| Crystal | Symmetry | System | Method | Remark | Result | expt. |
|---|---|---|---|---|---|---|
| NaAuTe | Pnma | - | r²SCAN | without LO-TO splitting | highest optical phonon frequency at Γ 199 1/cm | - |
| Cs2LiPS4 | Fddd | - | r²SCAN | - | formation energy from the elements -1.21 eV per atom | - |
| orthorhombic SrCd₄Al | Cmmm, No. 65 | wavelength: 532, thickness: 10 | GGA-PBEsol | - | lowest plasma energy E_p over electric-field directions 4.98 eV; reflectance at 532 nm 73 %; plasmonic quality factor −ε_1/ε_2 at 532 nm 0.97; L* 88; a* (CIE 1976 L*a*b*) -1; colour coordinate b* 0.00 | - |
| trigonal BaPb₂S₃ | P3̄m1, No. 164 | - | r2SCAN+rVV10 | - | electron DOS mass 0.32 m₀; lightest principal electron mass 0.23 m₀; maximum directional electron effective mass 0.73 m₀; CB to CB+1 separation ΔE at the CBM k-point 1.43 eV; hole density-of-states effective mass 0.91 m₀; m_h* along the lightest direction 0.49 m₀ | - |
| monoclinic Lu₂C₂Te | C2/m, No. 12 | - | r2SCAN+rVV10, from the optical spectrum | - | Drude plasma frequency 3.88 eV | - |
| CsVMoO6 | Ima2 | - | r²SCAN | - | formation energy from the elements -2.35 eV per atom | - |
| trigonal La₂Rh₃Cd | P3̄m1, No. 164 | - | GGA-PBE | - | net magnetization 0.00 μB per atom | - |
| tetragonal RaZnSbP | P4/nmm, No. 129 | - | r2SCAN+rVV10 | - | net magnetization 0.00 μB per atom | - |
| γ′-Fe4N | Pm-3m | - | r²SCAN | - | maximum on-site magnetic moment 3.12 μ_B; saturation magnetization 2.33 T; modulus of the electron spin polarization P(E_F) 60 %; energy change from FM to the most stable non-FM ordering 105 meV per magnetic atom | ordered moment = 3 μB (for Fe, corner site), saturation magnetisation = 1.89 T (cubic, 298 K) |
| tetragonal PtCd₃ | I4/mmm, No. 139 | - | r²SCAN | - | net magnetization 0.00 μB per atom | - |
| rhombohedral Rb₃I₂ | R3̄m, No. 166 | - | rev-vdW-DF2 | - | formation energy from the elements -1.19 eV per atom | - |
| trigonal WS₂ (tungsten disulfide) | P31m, No. 157 | - | r2SCAN+rVV10 | - | calculated density 7.41 g cm⁻³; energy above the convex hull of competing phases 208 meV atom⁻¹; cohesive energy (E_coh) 5.56 eV per atom | WS2 (P63/mmc): cohesive energy = 5.71 eV per atom (heats of formation); WS2 (hexagonal, P63/mmc): density = 7.5 g/cm³ (298 K) |
| WO3 | Cmcm | - | r2SCAN+rVV10 | - | formation energy from the elements -2.32 eV per atom | WO3 (monoclinic, P21/c): formation enthalpy = -842.7 kJ/mol, or -2.184 eV/atom (298 K) |
| tetragonal Mg₃Pt₃Ge₂Sb | I4̄m2, No. 119 | - | r²SCAN | - | calculated density 8.89 g cm⁻³; energy above the convex hull of competing phases 33 meV atom⁻¹; cohesive energy (E_coh) 4.27 eV per atom; density of states at the Fermi level 0.40 per eV per atom | - |
| trigonal PtAg₄AlO₂ | P3̄m1, No. 164 | - | r²SCAN | - | calculated density 10.34 g cm⁻³; energy above the convex hull of competing phases 21 meV atom⁻¹; cohesive energy (E_coh) 4.40 eV per atom; density of states at the Fermi level 0.19 per eV per atom | - |
| orthorhombic Li₂B₂S₅ | Cmcm, No. 63 | - | r²SCAN | - | average lattice thermal conductivity κ_L at 300 K without isotope scattering (Boltzmann transport equation, r2SCAN) 2.30 W/(m K); 4-phonon to total scattering rate ratio for heat-carrying modes (phonon BTE, r2SCAN, 300 K) 13 % | - |
| orthorhombic PNS | I2₁2₁2₁, No. 24 | - | HSE | - | theoretical E_g^dir 3.74 eV | - |
| cubic NaBaCoH₆ | F4̄3m, No. 216 | - | r²SCAN | - | high-frequency dielectric constant ε_∞ 3.53; lowest Γ-point optical vibrational wavenumber 117 1/cm; highest phonon frequency at Γ with the non-analytical term correction 1799 1/cm | - |
| aluminate sodalite Cd₄Al₆O₁₂S | - | - | HSE | - | theoretical E_g^dir 4.41 eV | - |
| trigonal Tl₃AsO₄ (thallium(I) arsenate) | P3̄, No. 147 | - | r2SCAN+rVV10 | - | bulk modulus B_0 15 GPa | - |
| rhombohedral BaPtCl₆ (barium hexachloroplatinate) | R3̄m, No. 166 | - | r2SCAN+D3 | - | calculated density 4.44 g cm⁻³; energy above the convex hull of competing phases -27 meV atom⁻¹ | - |
| tetragonal Ni₂PdBe₃ | P4/mmm, No. 123 | - | GGA-PBEsol | - | average volume per atom 9.4 Å³ per atom | - |
| triclinic CsTeF₅ (cesium pentafluorotellurate(IV)) | P1, No. 1 | - | HSE | - | theoretical energy band gap 6.79 eV | - |
| Ti3N2H | Immm | - | r²SCAN | - | phonon-limited resistivity along the most conductive direction at 300 K 15.07 μΩ-cm; maximum-to-minimum directional resistivity ratio 3.16; phonon-limited resistivity at 77 K from the Ziman formula (r2SCAN) 1.99 μΩ-cm; r2SCAN phonon-limited TCR at 300 K 0.452 % per K; Drude mean free time of electrons at 300 K from the r2SCAN functional 10.2 fs; r2SCAN plasma frequency 4.23 eV | - |